Simulation summary

| Formula | Symmetry | Theory | Result | experiment |
|---|---|---|---|---|
| intermetallic VAl | Cmmm, #65 | r²SCAN | density 4.45 g/cm^3; atomisation energy per atom 4.44 eV atom⁻¹; total density of states (TDOS) at EF 0.37 per eV per atom | - |
| KAgH2 (potassium silver hydride) | I4/mcm, #140 | r²SCAN | density 3.61 g/cm^3; ΔE vs. competing phases 40 meV per atom; atomisation energy per atom 2.22 eV atom⁻¹ | - |
| manganese monoxide | Pa-3, #205 | r2SCAN+U | largest site-resolved magnetic moment 3.95 Bohr magnetons; net magnetization 0.00 T; ferromagnetic stabilization energy relative to the lowest competing magnetic order -199.4 meV per magnetic atom | MnO (Fm-3m): ordered moment 5 μB (for Mn, neutron diffraction) |
| BO4Sb | I4_1/amd, #141 | r²SCAN | density 6.06 g/cm^3; atomisation energy per atom 5.14 eV atom⁻¹ | - |